DFT results

At the LAK on r2SCAN geometries level, a Ga atom (neighbours O at 1.82, 1.84, 1.85 and 1.88 Å; nearest metal In at 3.05 Å; 4.75 Å from the defect) at an O vacancy (charge +1; the missing O was bonded to 2 In and 2 Ga; nearest metals Ga at 1.8 Å, In at 2.5 Å, Ga at 2.6 Å, In at 2.8 Å and Ga at 3.4 Å) in a-InGaO (In:Ga = 2:1) (remark: not checked against measurements; a learned potential made the glass; it may ionize in a larger cell; the isotropic part lacks core polarization; this form is never the stable one in HSE06) shows an isotropic average Tr(A)/3 of the ⁶⁹Ga hyperfine tensor of 111 MHz, a principal value of A(⁶⁹Ga) with the smallest magnitude of 107 MHz, a gallium-69 principal hyperfine parameter A of intermediate magnitude of 108 MHz and a ⁶⁹Ga HFC tensor principal value of greatest magnitude of 118 MHz.

At the rev-vdW-DF2 level, cyclic CH(Si)CHCHCHCH adsorbed on Si-terminated TaSi2(10-12) shows a q_Bader(ads) of -1.09 e, an adsorption-induced work function change at a coverage of one adsorbate per 1.53 nm² of -0.46 eV and a maximum harmonic vibrational wavenumber of the adsorbate of 3102 cm-1.

At the RPBE//rev-vdW-DF2 level, SiHCl3 on Si/Ti-terminated Ti5Si3(0001) (remark: the same calculation in rev-vdW-DF2 missed its lab check on binding energies; its magnetic state may differ from rev-vdW-DF2's; the program warned about an electronic state) shows a free energy of adsorption with harmonic vibrational contributions at 200 °C and 10 Pa of -0.13 eV, a free energy of adsorption with harmonic vibrational contributions at 300 °C and 10 Pa of 0.13 eV and a free energy of adsorption with harmonic vibrational contributions at 400 °C and 10 Pa of 0.38 eV.

At the HSE level, missing O atom with N added, near the boundary of amorphous Al2O3 on amorphous InGaZn4O7 (0.2 Å into the amorphous Al2O3 from interface 1) (remark: one site in one model) shows a net spin moment, q = +1 of 0.00 μB, a shortest bond distance from the N atom, to a neighbouring O, charge state +1 of 1.528 Å and a Q(N) from IAO analysis, charge state +1 of -0.75 e.

According to ωB97X-D3(BJ), the gas-phase reaction Hf(MeCp)2(CH3)2 + cyclo[OSiH2OSiH2] → Hf(OSiH2OSiH2CH3)(MeCp)2(CH3) (second reactant: a molecular model of a siloxane ring of two Si; surface modeled: silica) has a Hirshfeld charge on Hf in the product of 0.58 e and a q(Si) at the reaction center of the product molecule (Hirshfeld) of 0.41 e.

According to PBE0-D3(BJ), the gas-phase reaction GaCl2(NHiPr) → GaCl2(NH2) + propene (remark: not checked against measurements) has a single-step barrier height in enthalpy at 298 K of 292.1 kJ/mol and a one-step entropy change on activation at 298 K and 1 bar of 6 J/(mol K).

At the r2SCAN+rVV10 level, Cl-covered Ni(111) at a coverage of 14.4 Cl atoms/nm², starting from the clean surface (0.62 nm² cell) (remark: a rebuilt layer, which a real surface needn't reach; its electronic state is in doubt) shows a mean Bader charge before the modification, lifted surface Ni bonded to 5 Cl of the added atoms of -0.04 e, a post-modification mean Bader charge, lifted surface Ni bonded to 5 added Cl of 1.07 e, an avg. d(Ni–Ni) of intact backbonds before modification (lifted surface Ni bound to 5 added Cl) of 2.450 Å and an average length of the intact Ni–Ni back bonds after surface modification, for a lifted surface Ni bonded to 5 added Cl of 2.658 Å.

At the transition-state theory on HSE06-D3(BJ)//r2SCAN+rVV10 level, the reaction N-H* + HfCp2Me2 → N-Hf(C5H5)2Me* + CH4 (HfCp2Me2 = bis(cyclopentadienyl)dimethylhafnium) at a full inhibitor layer of acetic acid (bound by AcOH + NH2* → C2H3O2* + NH3; 4.3 per nm²), less one molecule per cell, on amorphous Si3N4 with 4.3 NH2 and 4.3 NH per 100 Å² of surface (1.16 nm² cell, gas at 10 Pa) (remark: not checked against measurements; its edge-sharing tetrahedra may be unusually reactive; one patch of a glass that a learned potential made; the slab has a lower form; with estimated vibrations) shows an Arrhenius activation energy of the reaction from the adsorbed state at 250 °C of 1.61 eV, a log10 of the first-order rate constant for reaction of the adsorbed species, in s⁻¹, at 250 °C of -4.9, a decadic logarithm of the reverse reaction rate constant, k in s⁻¹, at 250 °C of -10.7, a log10 of the desorption rate constant of the gaseous product in s⁻¹ at 250 °C of 13.0 and a log10 of the reaction probability at 250 °C of -14.8.

At the harmonic transition-state theory on optB88-vdW//rev-vdW-DF2 level, N2_ad → 2 N_ad on Rh(211) (remark: the same calculation in rev-vdW-DF2 missed its lab check on barriers) shows a log10(k_f/s⁻¹) at 200 °C of -2.0, a log10(k_f/s⁻¹) at 300 °C of 0.3, a log10(k_f/s⁻¹) at 400 °C of 1.9, a log10 of the backward rate constant in site⁻¹ s⁻¹ at 300 °C and unit coverages of -1.0 and a log10 of the reactive sticking coefficient at 300 °C of -7.9.

At the r2SCAN on HSE06 geometries level, a H interstitial defect in sinoite (disilicon dinitride oxide) (charge 0, spin 1/2, about Cs symmetry, nucleus: O with 2 Si at 1.62 Å, 2.34 Å from the atom with the most spin) (remark: this charge is never the stable one; in a test radical the isotropic part was over 25% off the all-electron value) shows a ¹⁷O isotropic hyperfine coupling constant of -26.5 MHz and a ¹⁷O anisotropic HFCC A_aniso (A∥ = A_iso + 2A_aniso) of -6.17 MHz.

According to HISS, a C atom occupying an O lattice site in α-quartz silica (P3_221, no. 154) (net spin 1 μB at charge +1 and 2 μB at charge 0, in a metastable form at charge 0) (remark: one charge is never the lowest (negative U); one vibration describes it poorly; from an extrapolated curve; such values missed their lab check) has a Huang-Rhys parameter for charge state 0, from the relaxed geometry of charge state +1 of 190.

At the LDA level, monoclinic HfO2, space group P21/c, doped with barium (9.38% of cation sites) and containing 4.69% compensating oxygen vacancies (stress-free, one quasi-random Hf29Ba3O61 cell) (remark: not checked against measurements) shows a tr(ε_∞)/3 of 4.93.

At the rev-vdW-DF2 level, Ir(Me-amd)(CO) adsorbed on Ir(111) (Me-amd: N,N'-dimethylacetamidinate) shows an Ir-C bond length of the adsorbed species of 2.00 Å and a C-O bond length of the adsorbed species of 1.19 Å.

According to TASK on r2SCAN geometries, heavily tin-doped β-Ga2O3 (C2/m) with dopants occupying 4.17% of the gallium sites (1.6×10²¹ atoms/cm³) (periodic array of neutral dopants, site beside 6 O, at the undoped r2SCAN lattice, site symmetry m, no spin-orbit coupling) (remark: the same calculation in HSE06 missed its lab check) has a calculated doped-minus-undoped band gap difference using the host-like band edges of -0.142 eV.

According to harmonic transition-state theory on r2SCAN+rVV10//rev-vdW-DF2, BOC(CH3)(CHC(CH3)(O))_ad → acac_ad + B_ad on molybdenum (110) (acac: acetylacetonate) (remark: the same calculation in rev-vdW-DF2 missed its lab check on barriers) has a log10(k_f/s⁻¹) at 200 °C of 2.0, a log10(k_f/s⁻¹) at 300 °C of 3.8, a log10(k_f/s⁻¹) at 400 °C of 5.0 and a log10 of the backward rate constant in site⁻¹ s⁻¹ at 300 °C and unit coverages of 0.5.

At the CCSD(T)//PBE0-D3(BJ) level, the gas-phase reaction InCl2(acac) → InCl2 + acac (acac: acetylacetonato) (remark: not checked against measurements) shows a bond-breaking enthalpy at 298 K of 365.4 kJ/mol.